[CCSD(T)//ωB97X-D3(BJ)] gas-phase dissociation Ru(CO)(PMe3) → Ru(CO) + PMe3 (remark: not checked against measurements; some of this molecule's thresholds have a large triples correction; a ground state's spin is unsure): bond dissociation energy D_0 = 2.06 eV
[HSE06 hybrid DFT] HfO2 (space group Pca21), N on O's site, on the O site with 4 Hf neighbours at a mean 2.18 Å, net spin 0 μB at charge +5 and 1 μB at charge +4, in a metastable form at charge +5 (remark: it has rearranged away from the named sites; one charge is never the lowest (negative U); an unsure charge correction; a lower structure may be missing; the host itself traps this carrier about as well): (5+/4+) thermodynamic transition level above the valence band edge = 0.21 eV, (5+/4+) thermodynamic transition level below the conduction band edge = 5.88 eV
[HSE06 hybrid DFT] ordered Mg₀.₅Zn₀.₅Se (space group P-4m2, no. 115), chromium replacing magnesium (CrMg), ordered phase of the alloy (remark: less sure for a partly filled d or f shell; the host's gap may be too narrow; this method missed its lab check): (+/0) thermodynamic transition level above the valence band edge = 0.76 eV, (+/0) thermodynamic transition level below the conduction band edge = 2.19 eV, (0/-) thermodynamic transition level above the valence band edge = 2.56 eV, (0/-) thermodynamic transition level below the conduction band edge = 0.38 eV
[rev-vdW-DF2 + harmonic transition-state theory] outward diffusion of nitrogen at the ferromagnetic Ni(111) surface, N_sub → N_ads between lowest-energy sites, starting depth ≤ 2.15 Å, weakest-bound of 2 adatoms per cell (4.2 nm⁻²), the rest coadsorbed (remark: not checked against measurements; the saddle leads to a state with another adatom moved): log10 k (k in s⁻¹) at 200 °C = 8.2, log10 k (k in s⁻¹) at 300 °C = 9.1, log10 k (k in s⁻¹) at 400 °C = 9.7
[RPBE] Hf diffusion along the Σ11 (113)[1-10] symmetric tilt grain boundary in fcc Rh (remark: the same calculation in r2SCAN missed its lab check): substitutional Hf energy relative to the most stable Hf site there = 0.00 eV, substitutional hafnium–rhodium vacancy pair energy relative to the most stable hafnium state there = 0.92 eV
[harmonic transition-state theory on optB88-vdW//rev-vdW-DF2] CH₃OH* dissociation into CH₃* and OH* on I-precovered Mo(110) (6.2 I/nm²), 1.12 nm² surface supercell (remark: the same calculation in rev-vdW-DF2 missed its lab check on clean surfaces' barriers; only an estimate, as no saddle converged): log10 k_fwd (s⁻¹) at 200 °C = 3.7, log10 k_fwd (s⁻¹) at 300 °C = 5.5, log10 k_fwd (s⁻¹) at 400 °C = 6.8, log₁₀(k_−1/s⁻¹), reverse step, per site with θ = 1 for each reacting adsorbate, T = 300 °C = -5.4, log10 of the reactive sticking coefficient at 300 °C, neglecting site blocking by the layer = -6.5
[r2SCAN with a full core hole] non-crystalline In-Zn oxide of metal composition In:Zn = 5:1, O atom (of a hydroxyl; neighbours In at 2.22 Å (which has 5 O), In at 2.26 Å (5 O), In at 2.27 Å (6 O); H at 1.002 Å; 1.0 Å from the defect) at interstitial H (charge +1; as a hydroxyl; nearest metals In at 2.5 Å, In at 2.6 Å, In at 2.7 Å, In at 2.8 Å and Zn at 2.9 Å), broadening of 1 eV, energy axis shifted so the ZnO peak matches experiment (remark: such values missed their lab check; a learned potential made the glass): O K-edge absorption onset at a cross section of 0.25 Mb = 532.78 eV, normalized first moment of the O K-edge XAS spectrum over 528–548 eV = 539.45 eV, O K-edge NEXAFS peak position (1st of 3) = 534.6 eV, O K-edge absorption peak energy (2nd of 3 peaks) = 539.3 eV, photon energy at the 3rd of 3 O K-edge absorption maxima = 546.7 eV
[HSE06 hybrid DFT] wurtzite GaN (space group P63mc), Zn on Ga's site next to Zn on Ga's site, in its lowest form at each charge (remark: not checked against measurements): algebraically smallest eigenvalue of P_ij, the elastic dipole tensor, in the 0 charge state (positive if the crystal expands) = 1.5 eV, intermediate eigenvalue of the elastic dipole tensor in charge state 0 (positive for lattice expansion) = 2.3 eV, largest principal value of the elastic dipole tensor in charge state 0 (positive for lattice expansion) = 8.6 eV
[r2SCAN+rVV10] glassy Zn₂SiO₄, reaction Si-O + NH3 → Si-NH2 + H-O of one molecule with one Si-O bond, at one 1.65 Å bond picked for a low product, with the attacked Si bonded to 4 O, and the leaving O to 1 Si and 2 Zn at angles of 119° and 123° to the bond, with the molecule beside it, before it reacts (remark: a learned potential made the glass; other bonds change too): Bader atomic charge Q of the attacked silicon centre = 3.22 e, Bader charge on the leaving O atom = -1.50 e, net Bader charge on the reacting molecule's N = -1.31 e, Bader charge of the transferred hydrogen = 0.50 e
[r2SCAN-D4//ωB97X-D3(BJ)] the gas-phase dissociative ionization e⁻ + ScH(NMe2)2 → Sc(NMe2)2⁺ + H + 2 e⁻ (remark: not checked against measurements): thermodynamic threshold (T = 0 K) = 8.31 eV
[HSE06 on r2SCAN geometries] amorphous oxide with a metal composition of In:Ga:Zn = 3:2:1, In atom (bonded to 5 O; 2.65 Å from the defect) at interstitial H (charge -1; as a hydroxyl; nearest metals Ga at 2.3 Å, In at 2.5 Å, Ga at 2.5 Å, In at 2.6 Å and In at 2.9 Å) (remark: such values missed their lab check, which had only other elements; a learned potential made the glass; metals trap two of the electrons, and in HSE06 such forms are almost never as stable as charge +1; includes a lasting rearrangement of the glass): QCC C_Q for In-115 = 168 MHz
[B2GP-PLYP-D3(BJ)//ωB97X-D3(BJ)] gas-phase dissociative ionization e⁻ + Te(OH)(OtBu) → Te(OH) + OtBu⁺ (rearranged) + 2 e⁻ (remark: not checked against measurements): thermodynamic threshold (T = 0 K) = 8.32 eV
[r2SCAN+rVV10 on rev-vdW-DF2 geometries] bare rutile GeO2(110), ordered monolayer of the alcohol C18H38O (R-OH → RO* + H*, R = octadecyl, H* on a surface anion), 3.74 molecules per nm², 2 per cell (remark: this kind of calculation missed its lab check; sensitive to the slab's thickness; such changes were mostly too negative; protons moved, so the layer isn't quite the equation's product): coating-induced vacuum level shift without band bending = -2.33 eV
[r2SCAN meta-GGA] Mg-doped antipolar orthorhombic Pbca HfO₂ with 6.25% Mg on the cation sites and 3.12% charge-compensating O vacancies on the O sites, epitaxially strained to the (001) plane of the polar phase at -2% biaxial strain, in its own lowest-energy orientation, single Hf₃₀Mg₂O₆₂ SQS (remark: not checked against measurements): total energy relative to the ferroelectric orthorhombic (Pca2_1) film = -40.8 meV per formula unit
[rev-vdW-DF2] parallel bilayer of CdI₂-type CaBr₂ in AbC BcA stacking, stacking listed bottom to top, anions in uppercase (remark: not checked against measurements): frequency of the shearing vibration between rigid layers = 14.8 cm-1, rigid-layer compressional mode frequency = 28.7 cm-1
[r2SCAN+rVV10 with HSE06 band edges] zinc-blende AlSb, interstitial platinum (Ptᵢ) (remark: a lower state may be missing; spin-orbit coupling matters here, and is left out; less sure for a partly filled d or f shell; a charge may not be stable): (0/2-) thermodynamic transition level above the valence band edge = 1.47 eV, (0/2-) thermodynamic transition level below the conduction band edge = 0.29 eV
[r2SCAN on r2SCAN+rVV10 geometries] non-crystalline Al₂O₃ carrying 7.2 fluorine atoms per nm² of surface, intact adsorbed CO2, surface coverage 0.90 nm⁻² (remark: one small patch, and a learned potential made the glass; the surface is metastable, as it has a lower form): change in vacuum level on adsorption (after minus before) = -0.57 eV
[rev-vdW-DF2] pristine (110) surface of rutile TiO₂, ordered monolayer of the carboxylic acid C7H5F9O2 (R-COOH → RCOO* + H*, R = 1H,1H,2H,2H-perfluorohexyl, H* on a surface anion), 3.49 molecules/nm², 2 per cell (remark: this kind of calculation missed its lab check; sensitive to the slab's thickness; such changes were mostly too negative; protons moved, so the layer isn't quite the equation's product): coating-induced vacuum level shift without band bending = 0.20 eV
[HISS] V_O + S near the interface of a-SiO₂ on a-InGaZnO₄, d_int = 6.4 Å (in a-InGaZnO₄, from interface #1) (remark: one site in one model; includes a wider rearrangement of the stack; an unsure charge correction; the same calculation in HSE06 missed its lab check): (+4/0) charge transition level above the VBM of amorphous InGaZnO₄ = 2.53 eV
[r2SCAN meta-GGA] cubic Sc₂O₃, interstitial gold diffusion, path: the lowest for long-range travel, charge +1 (remark: a rival form or path lies close; not checked against measurements): minimum eigenvalue of ΔP_ij = P_ij(saddle) − ⟨P_ij(ground state)⟩, averaged over orientations, P being the elastic dipole tensor (positive for expansion) = -2.6 eV, ΔP_2 (ΔP_1 ≤ ΔP_2 ≤ ΔP_3), principal values of the saddle-point elastic dipole minus the orientation-averaged ground-state dipole, positive = expansive = 8.6 eV, max. principal value of the migration dipole tensor, transition state minus orientational average of the ground state (> 0 for expansion) = 17.6 eV
[ωB97X-D3(BJ)] reactant-side complex on the gas-phase abstraction pathway from Ga(C₂H₅)₃ + O to Ga(CH₃CH)(C₂H₅)₂ + OH, on the triplet surface: C–H distance (bond broken in the reaction) = 1.10 angstrom, C–H Mayer BO (bond cleaved in the reaction) = 0.94, O–H separation for the bond created by the reaction = 3.12 angstrom, bond order (Mayer) of the O–H bond formed on going from reactants to products = 0.00
[LAK on r2SCAN geometries] amorphous In-Ga-Zn oxide (In:Ga:Zn = 1:3:6), O atom (bonded to 2 Ga and 2 Zn; 3.03 Å from the defect) at an O vacancy (charge 0; the missing O was bonded to 2 Ga and 2 Zn; nearest metals Ga at 1.5 Å, Zn at 1.6 Å, Zn at 2.3 Å, Ga at 2.7 Å and Ga at 3.5 Å) (remark: such values missed their lab check; a learned potential made the glass): C_Q (e²qQ/h) of ¹⁷O = -2.34 MHz
[r2SCAN+rVV10] bare Pt(111), C atom (bonded to O and 2 C) of intact adsorbed acetylacetone (enol), coverage 0.94 per nm²: r(C-O) = 1.31 angstrom, C-C bond length (min) = 1.43 angstrom, longest C-C bond distance = 1.49 angstrom, height relative to the topmost heavy atom of the surface before adsorption = 2.7 angstrom
[DD-PBE0 on HSE06 geometries] zinc-blende GaAs (space group F-43m), Mn on Ga's site, charge 0, spin 2, about C3v symmetry, nucleus: As with 4 Ga at 2.45 to 2.46 Å, 6.2 Å from the atom with the most spin, mean of 3 alike (remark: the isotropic part lacks core polarization): ⁷⁵As isotropic hyperfine coupling constant a_iso = 4.22 MHz, ⁷⁵As anisotropic hyperfine constant b (A∥ = a + 2b) = -2.05 MHz